crystal  system  theory  nearest-neighbour Au–S distance [Å]
Au single atom on freestanding 1H-MoS2 (monolayer) with a 21.8° tilt grain boundary of 5-7 dislocation cores and Mo-Mo bonds  at the site where it adsorbs  r2SCAN+rVV10  2.63